1. α-Al₂O₃, P_O, neutral defect, S = 1/2, concentration 1 × 10²⁰ cm⁻³, directionally averaged: HSE06 (partly with r²SCAN force constants) + T-matrix and Boltzmann transport (remark: the same calculation in r2SCAN missed its lab check; leaves out scattering by the defect's spin or reorientation) phonon heat conductivity at a temperature of 200 K 46.2 W m⁻¹ K⁻¹, phonon heat conductivity at a temperature of 400 K 21.0 W m⁻¹ K⁻¹, phonon heat conductivity at a temperature of 600 K 14.3 W m⁻¹ K⁻¹
2. one Cr atom on a free-standing trigonal-prismatic (1H) WS₂ monolayer missing one S atom from its upper face, saddle-point geometry for through-sheet diffusion: r²SCAN+rVV10 distortion energy of the sheet 5.13 eV
3. amorphous ternary oxide containing gallium and zinc in a mole ratio of 1 to 5, O atom (bonded to 2 Ga and 1 Zn; 2.90 Å from the defect) at an O vacancy holding one H (charge +1; as H on metal; the missing O was bonded to 2 Ga and 1 Zn; nearest metals Ga at 1.7 Å, Zn at 1.8 Å, Ga at 3.0 Å, Zn at 3.5 Å and Zn at 3.5 Å): r2SCAN meta-GGA (remark: not checked against measurements; a learned potential made the glass; includes a lasting rearrangement of the glass; without the cell's charged background, about 0.2 eV higher per unit of positive charge; with the core hole its sign may differ) initial-state O 1s binding energy relative to the average for oxygen in the defect-free film 0.10 eV, initial-state contribution to the O 1s binding energy shift, referenced to the same atom with no defect present -0.08 eV
4. gaseous GeH, name: germylidyne radical: ωB97M-V//ωB97X-D3(BJ) Ge 4p character of the orbital vacated on vertical ionization 97 %, √⟨r²⟩ of the orbital emptied upon vertical ionization 1.6 Å
5. Ge–Ge oxidation by HOCl(aq) in the GeH₂(GeH₃)-GeH₃ cluster model of Ge, microsolvated by 3 additional waters, 1 mol/L etchant, concerted oxidation: PBE0-D3(BJ)/SMD//B3LYP-D4 (remark: this method missed its lab check; the change with temperature is unreliable; B3LYP-D4 and ωB97M-V disagree, so the saddle may be misplaced; ωB97M-V's barriers for Ge and SiGe are far above those from measured etch rates) base-10 logarithm of the per-bond Eyring rate in s⁻¹ at 80 °C and an etchant concentration of 1 mol L⁻¹ -6.2
6. Si₃N₄(0001) (β phase, NH₂: 6.0 nm⁻², NH: 6.0 nm⁻²), Cl atom (in Cl3H2NTa; bonded to Ta; one of 3 alike) of the adsorbed product of the step N-TaCl4* + NH3 → N-TaCl3(NH2)* + HCl (earlier: TaCl5 binds at N-H and loses Cl as HCl), 0.67 nm⁻² coverage: PBEsol ΔSCF on r²SCAN+rVV10 geometries (remark: not checked against measurements; the product may have lower forms) Cl 2p3/2 BE shift (ref. average of the inequivalent Ta-bonded Cl atoms in TaCl₅ gas) -3.46 eV
7. the gas-phase reaction Zn(NHMe)2 → ZnH(NHMe) + HN=CH2: ωB97M(2)//PBE0-D3(BJ) (remark: not checked against measurements) H_TS − H_reactants at 298 K, single step 181.5 kJ mol⁻¹
8. HF adsorbed on Ni/Si-terminated NiSi(111): rev-vdW-DF2 (remark: this method missed its lab check on binding energies) adsorption Gibbs free energy ΔG_ads(T, p) at T = 200 °C and p = 10 Pa, harmonic approximation 0.70 eV, adsorption Gibbs free energy ΔG_ads(T, p) at T = 300 °C and p = 10 Pa, harmonic approximation 0.88 eV, adsorption Gibbs free energy ΔG_ads(T, p) at T = 400 °C and p = 10 Pa, harmonic approximation 1.07 eV
9. F at the coherent interface of W(001) with TiN(001), one solute atom per 0.80 nm², with TiN strained 5.9% and 5.9% to fit a 1:1 surface-cell match at 0° rotation: r2SCAN meta-GGA (remark: not checked against measurements; an idealized interface, with no sites tried inside the TiN; a lower, rearranged form isn't counted; the host has moments that may be an artifact) free-surface segregation energy in tungsten, solute on the W fracture surface, referenced to a bulk substitutional site (negative if bound) -6.85 eV
10. CHC on Ru(0001): r²SCAN+rVV10//rev-vdW-DF2 (remark: the same calculation in rev-vdW-DF2 missed its lab check) energy of formation from CH₄(g) and H₂(g) 1.99 eV
11. wurtzite AlN doped with 33.3% In on the cation sites, stress-free, Al₃₂In₁₆N₄₈ SQS supercell, one configuration: HSE06 hybrid DFT (remark: not checked against measurements) a 3.242 Å, c-axis lattice parameter 5.221 Å
12. Si-I, Au_Si–Oᵢ pair, charge 0, Cs symmetry, local vibrational mode: the 2nd highest of 2, mostly of atoms other than the defect's O: r2SCAN meta-GGA isotopic shift in harmonic frequency when the defect's ¹⁶O is replaced by ¹⁸O -1.3 cm⁻¹
13. a-InGaZnO (In:Ga:Zn = 2:1:2), O atom (bonded to 1 In, 1 Ga and 1 Zn; 3.21 Å from the defect) at an O vacancy holding one H (charge +1; as H on metal; the missing O was bonded to 1 In, 1 Ga and 1 Zn; nearest metals Ga at 1.8 Å, Zn at 1.9 Å, In at 2.2 Å, In at 3.5 Å and Ga at 3.5 Å): HSE06 on r²SCAN geometries (remark: such values missed their lab check; a learned potential made the glass) nuclear quadrupole coupling constant C_Q of ¹⁷O 4.31 MHz
14. SiH3(NMe2) adsorbed on bare NiAl(110), molecular adsorption, coverage 1.08 nm⁻²: r²SCAN+rVV10 surface deformation energy 0.53 eV, adsorbate strain energy (distortion/interaction analysis) 2.10 eV, ΔE_int of the deformed adsorbate and slab -4.60 eV, E_c^nl contribution to E_ads -0.47 eV
15. CrP₂ (C2/m), r2SCAN-relaxed structure, b < c < a: LAK + Boltzmann transport with a constant mean free path (remark: the same calculation in r2SCAN missed its lab check; a component's sign depends on the scattering that is assumed; so anisotropic that a polycrystal's value can lie far from the mean) direction-averaged ordinary low-field Hall coefficient R_H at 295 K (negative for electrons) -0.420 ×10⁻¹⁰ m³/C
16. gas-phase dissociative electron attachment e⁻ + MoCl4(PMe3)2 → MoCl4(PMe3)⁻ + PMe3: PBE0-D3(BJ)//ωB97X-D3(BJ) (remark: not checked against measurements) minimum energy thermochemically required for the reaction at 0 K -1.17 eV
17. subsurface interstitial O under the Nb(110) surface, 1.6 O atoms/nm², most stable site up to 2.15 Å deep: rev-vdW-DF2 (remark: this method missed its lab check on pure metals) energy of absorption of oxygen with respect to gaseous H₂O minus H₂ (negative when exothermic) -1.10 eV, relative energy (on-surface oxygen taken as zero) 1.39 eV
18. hydroxylated α-cristobalite SiO₂(101) with 4.9 single silanols per nm², reaction O-Sn(NMe2)3* → O-SnH(NMe2)2* + MeN=CH2 (β-hydride elimination; following O-H* + Sn(NMe2)4 → O-Sn(NMe2)3* + HNMe2; the grafted Sn is bonded to one O of the surface), surface cell area 1.63 nm²: transition-state theory on ωB97M-V//r²SCAN+rVV10 (remark: not checked against measurements) log k (base 10, s⁻¹), 100 °C -17.8, log k (base 10, s⁻¹), 200 °C -11.3, log k (base 10, s⁻¹), 300 °C -7.0, log k (base 10, s⁻¹), 400 °C -4.0
19. GaP (F4̄3m), (111) coherent twin boundary, rotational twin, p-type, carrier concentration 10×10^20 cm^-3: LDA on r²SCAN geometries (remark: not checked against measurements) fault energy per unit area 16.7 mJ/m²
20. monoclinic HfO2 (P21/c), Pb on Hf's site, charge 0, atom: Hf with 7 O at 2.04 to 2.25 Å, 3.5 Å from the defect: PBEsol ΔSCF on r²SCAN geometries (remark: such values missed their lab check, which had only other elements; the frozen core may make Hf's shifts 10 to 20% too large) ΔE_B(Hf 4f) relative to the perfect crystal -0.08 eV
21. monoclinic ZrO2 (P21/c), Cl on O's site, charge +1, on the O site with 3 Zr at 2.05 to 2.16 Å: r2SCAN meta-GGA (remark: such values missed their lab check, which had only other elements) initial-state Zr 3d BE shift vs. the perfect crystal (avg. of 2 atoms, 2.4 Å from defect center) 0.24 eV, Zr 3d initial-state CLS (binding-energy scale, perfect-crystal reference) of one atom at a distance of 2.6 Å from the defect centre 0.40 eV, Zr 3d initial-state CLS (binding-energy scale, perfect-crystal reference) of one atom at a distance of 3.1 Å from the defect centre 0.19 eV, Zr 3d initial-state CLS (binding-energy scale, perfect-crystal reference) of one atom at a distance of 3.3 Å from the defect centre 0.22 eV, Zr 3d initial-state CLS (binding-energy scale, perfect-crystal reference) of one atom at a distance of 3.5 Å from the defect centre 0.27 eV
22. Al₀.₆₇Sc₀.₃₃N with 8.33% cation-site Ga doping in the layered-hexagonal (h-BN-type) phase, layers held planar, pinned to the wurtzite polymorph's (0001) surface mesh, biaxial in-plane strain of -1%, cation disorder from a single Al₂₈Sc₁₆Ga₄N₄₈ SQS: HSE06 on r²SCAN+rVV10 geometries (remark: not checked against measurements) energy referenced to the wurtzite film 313.8 meV per formula unit
23. Co at the Σ9 (221)[1-10] symmetric tilt grain boundary in fcc Cu, substituting for Cu 2.2 Å from the boundary plane, one solute atom per 0.77 nm²: r2SCAN meta-GGA (remark: this method missed its lab check) dopant or impurity segregation energy, bulk Cu substitutional site as zero (negative if trapped) 0.06 eV
24. SiCl₃N(C(CH₃)(NCH₃))(CH₃) fragment on Co–Si-terminated CoSi (100): detailed balance with unit sticking on rev-vdW-DF2 (remark: this method missed its lab check on binding energies; a lower, chelated state may have been missed) log10 k_des(200 °C) in s⁻¹ 6.7, log10 k_des(300 °C) in s⁻¹ 8.9, log10 k_des(400 °C) in s⁻¹ 10.5